[HSE06] As4GeSiZn2 (I-4): computed minimum direct energy gap = 1.52 eV, computed band gap with SOC = 1.34 eV